Relaxed structures from a DFT study of a free-standing 0.8 nm thick (100) film of CuAl2 (I4/mcm); 8 atomic layers, both faces Al-terminated and cut 1.09 Å above the next Al layer, with 3.5 N atoms/nm² adsorbed in an ordered layer on the top face

They can include metastable forms, forms that only their symmetry keeps from distorting, and reference structures, such as a clean host or a free molecule. Many lattices were held, and may come from another functional.

A film (12 Al, 4 Cu and 1 N atoms), relaxed in PBEsol:
17
Lattice="4.7938 0 0 0 5.995 0 0 0 22.1" pbc="T T F"
Al 4.745 2.093 7.563
Al 2.443 3.909 7.56
Al 2.371 0.945 8.475
Al 0.022 5.066 8.471
Cu 1.197 3.005 9.585
Cu 3.594 3.004 9.656
Al 4.774 0.926 10.506
Al 2.413 5.083 10.504
Al 2.368 1.978 11.562
Al 0.025 4.031 11.562
Cu 3.59 0.005 12.621
Cu 1.194 0.009 12.699
Al 4.682 2.088 13.502
Al 2.49 3.92 13.497
Al 2.291 1.41 14.547
Al 0.088 4.603 14.542
N 1.189 3.007 14.609

A film (12 Al, 4 Cu and 1 N atoms), relaxed in PBEsol:
17
Lattice="4.7938 0 0 0 5.995 0 0 0 22.1" pbc="T T F"
Al 4.734 1.896 7.74
Al 2.232 3.886 7.747
Al 2.323 0.815 8.481
Al 4.642 4.906 8.523
Cu 3.474 2.853 9.691
Cu 1.101 2.874 9.823
Al 4.758 0.821 10.483
Al 2.314 4.948 10.487
Al 4.613 3.936 11.626
Al 2.288 2.068 11.888
Cu 3.559 0.02 12.436
Cu 1.17 5.804 12.522
Al 4.71 2.084 13.621
N 1.729 2.561 13.761
Al 2.708 4.136 13.853
Al 2.366 0.902 14.55
Al 4.739 5.57 14.808

A film (12 Al, 4 Cu and 1 N atoms), relaxed in r2SCAN:
17
Lattice="4.7938 0 0 0 5.995 0 0 0 22.1" pbc="T T F"
Al 0.131 2.128 7.795
Al 2.405 4.144 7.792
Al 2.51 1.104 8.546
Al 0.028 5.211 8.483
Cu 3.675 3.165 9.71
Cu 1.25 3.149 9.861
Al 0.049 1.065 10.517
Al 2.398 5.186 10.534
Al 2.543 2.071 11.635
Al 0.04 3.936 11.933
Cu 3.591 0.01 12.473
Cu 1.187 0.207 12.564
Al 2.386 3.922 13.639
N 0.591 3.425 13.783
Al 4.314 1.917 13.895
Al 4.769 5.093 14.555
Al 2.419 0.349 14.89

A film (12 Al, 4 Cu and 1 N atoms), relaxed in PBEsol:
17
Lattice="4.7938 0 0 0 5.995 0 0 0 22.1" pbc="T T F"
Al 4.783 1.967 7.607
Al 2.378 3.784 7.596
Al 2.4 0.875 8.414
Al 4.75 4.912 8.422
Cu 1.164 2.912 9.67
Cu 3.578 2.873 9.675
Al 2.426 4.954 10.334
Al 4.751 0.806 10.41
Al 2.364 1.861 11.576
Al 4.761 3.594 11.841
Cu 1.174 5.762 12.295
Cu 3.559 5.783 12.467
Al 2.411 3.863 13.613
Al 2.431 1.136 14.258
Al 0.02 2.582 14.542
Al 0.102 5.399 14.56
N 0.822 1.013 15.132

A film (12 Al, 4 Cu and 1 N atoms), relaxed in r2SCAN:
17
Lattice="4.7938 0 0 0 5.995 0 0 0 22.1" pbc="T T F"
Al 4.787 1.963 7.636
Al 2.376 3.766 7.613
Al 2.404 0.895 8.427
Al 4.747 4.916 8.391
Cu 1.164 2.929 9.689
Cu 3.584 2.884 9.691
Al 2.445 4.966 10.315
Al 4.757 0.813 10.401
Al 2.367 1.825 11.552
Al 4.763 3.572 11.869
Cu 1.175 5.734 12.276
Cu 3.558 5.77 12.47
Al 2.417 3.844 13.587
Al 2.402 1.161 14.225
Al 0.012 2.608 14.6
Al 0.107 5.409 14.555
N 0.811 1.022 15.117
